Task: estimate the PET-MAD-S 1.6+D3(BJ) (machine-learned potential) result for Ge at the As position (GeAs) (next to 4 In) in In3AlP3As (space group R3m) (1/6 substitution).
Answer: energy of substitution 1.47 eV

Q: What does PBEsol give for Sn at the Nb position (SnNb) in cubic Laves phase NbCr2 (1/8 substitution)?
A: The energy of substitution is 0.03 eV.

Task: estimate the r²SCAN+D3(BJ) result for Bi substituting for Ti in MgTiTa2O8 (space group C2) (1 in 4) (remark: doubtful: it includes the strain energy of another functional's geometry).
Answer: energy of substitution 8.21 eV

Task: estimate the MACE-MPA-0 (machine-learned potential) result for Bi at the Sn position (BiSn) in chalcopyrite zinc tin diarsenide (1/8 substitution).
Answer: energy of substitution 0.78 eV

Task: estimate the LDA result for a substitutional Pd atom (PdAu) (site 2 of 2) in gold (space group C2/m) (1/27 substitution) (remark: doubtful: it includes the strain energy of another functional's geometry).
Answer: energy of substitution -0.20 eV

Q: What does MACE-MPA-0 (machine-learned potential) give for Ge substituting for As in Sr5BiAs2 (space group Fmmm) (1 in 8)?
A: The energy of substitution is 1.56 eV.

Q: What does PBEsol give for Ga at the Zn position (GaZn) in barium lanthanum zinc oxide BaLa2ZnO5 (space group I4/mcm) (1/4 substitution)?
A: The energy of substitution is 0.94 eV.

Q: What does r²SCAN+SOC give for Pb at the Al position (PbAl) in intermetallic Ta2NiAl3 (space group R-3m) (1/12 substitution)?
A: The energy of substitution is 2.81 eV.

Task: estimate the HSE06 result for Re at the Bi position (ReBi) in GeBi2Te4 (space group R-3m) (1/8 substitution) (remark: doubtful: it includes the strain energy of another functional's geometry).
Answer: energy of substitution 2.18 eV

Task: estimate the r2SCAN result for Ni substituting for Al (4-fold site) in La2PdAl2 (space group C2/m) (1 in 12).
Answer: energy of substitution 0.77 eV

Q: What does HSE06 give for Ru substituting for Co (next to 1 Cu, 1 In and 6 Sb) in In3Cu2Co2Sb3 (space group P3m1) (1 in 6) (remark: doubtful: it includes the strain energy of another functional's geometry)?
A: The energy of substitution is -0.84 eV.

Q: What does r²SCAN-L give for Zr substituting for Sr in SrZn4Si3 (space group P4/mmm) (1 in 4) (remark: doubtful: it includes the strain energy of another functional's geometry)?
A: The energy of substitution is 2.28 eV.

Task: estimate the r2SCAN result for Li at the Cu position (LiCu) in chalcopyrite copper aluminum sulfide (1/10 substitution).
Answer: energy of substitution -1.96 eV

Q: What does HSE06 give for Bi substituting for Ge in Zr3Ti3Ge2Si (space group P31m) (1 in 12)?
A: The energy of substitution is 1.10 eV.

Q: What does r2SCAN give for W at the Co position (WCo) (12-fold site) in intermetallic Co2Al5 (space group P63/mmc) (1/8 substitution)?
A: The energy of substitution is 2.03 eV.

Q: What does r²SCAN+rVV10 give for Zn at the Li position (ZnLi) in lithium scandium titanium oxide LiScTi2O6 (space group Pmc21) (1/4 substitution) (remark: doubtful: it includes the strain energy of another functional's geometry)?
A: The energy of substitution is 2.78 eV.

Q: What does MACE-MPA-0 (machine-learned potential) give for a substitutional P atom (PSi) (site 6 of 9) in elemental silicon (space group P21/m) (1/36 substitution)?
A: The energy of substitution is -0.03 eV.

Task: estimate the HSE06 result for Zr at the W position (ZrW) in intermetallic W3Ru (space group Pm-3n) (1/24 substitution).
Answer: energy of substitution -0.23 eV

Task: estimate the HSE06 result for I at the S position (IS) (site 1 of 2) in Sc8P3S4O (space group R-3m) (1/8 substitution).
Answer: energy of substitution 2.39 eV

Task: estimate the r2SCAN result for Y at the Sc position (YSc) in intermetallic ScTiCo2 (space group P4/mmm) (1/8 substitution) (remark: doubtful).
Answer: energy of substitution 0.89 eV

Q: What does PBEsol give for Rh substituting for Zn in chalcopyrite ZnGeAs2 (space group I-42d) (1 in 8) (remark: doubtful)?
A: The energy of substitution is 0.72 eV.

Task: estimate the PBEsol result for Sb at the P position (SbP) in hexagonal cuprous phosphide (1/6 substitution).
Answer: energy of substitution 1.26 eV

Q: What does MACE-MPA-0 (machine-learned potential) give for Cr at the In position (CrIn) (6-fold site) in indium sulfide In3S4 (space group I41/amd) (1/12 substitution)?
A: The energy of substitution is -0.49 eV.

Q: What does PBEsol give for O at the N position (ON) (6-fold site) in magnesium manganese nitride Mg3MnN3 (space group Cmcm) (1/12 substitution)?
A: The energy of substitution is -2.12 eV.

Task: estimate the vdW-DF3-opt1 result for Zn at the Ge position (ZnGe) (next to 2 Ge and 8 Hf) in hafnium molybdenum germanide Hf4MoGe3 (space group C2/c) (1/12 substitution) (remark: doubtful: it includes the strain energy of another functional's geometry).
Answer: energy of substitution 0.99 eV

Q: What does SevenNet-l3i5 (machine-learned potential) give for Sn at the Ge position (SnGe) in gadolinium nickel aluminum germanide GdNiAl4Ge2 (space group R-3m) (1/8 substitution)?
A: The energy of substitution is 0.70 eV.

Q: What does rev-vdW-DF2 give for Ge at the As position (GeAs) in barium copper arsenide BaCu6As2 (space group P4/mmm) (1/8 substitution) (remark: doubtful: it includes the strain energy of another functional's geometry)?
A: The energy of substitution is 0.64 eV.

Task: estimate the SCAN+rVV10 result for Pb substituting for Ag in Ag2CdSiS4 (space group Pmn21) (1 in 8) (remark: doubtful: it includes the strain energy of another functional's geometry).
Answer: energy of substitution 1.28 eV

Task: estimate the r²SCAN-L result for P substituting for S (site 1 of 4) in TaSn3S8 (space group P2/m) (1 in 16) (remark: doubtful: it includes the strain energy of another functional's geometry).
Answer: energy of substitution 2.06 eV

Task: estimate the rVV10 result for As at the Te position (AsTe) (site 1 of 4) in Hf3S2Te4 (space group P3m1) (1/16 substitution).
Answer: energy of substitution 0.61 eV

Q: What does PBEsol give for Fe substituting for Mn in MnZnGa2 (space group P4/mmm) (1 in 8)?
A: The energy of substitution is 0.23 eV.

Task: estimate the r2SCAN result for Sb at the Sn position (SbSn) in GeSiCSn (space group Pmc21) (1/8 substitution).
Answer: energy of substitution 0.87 eV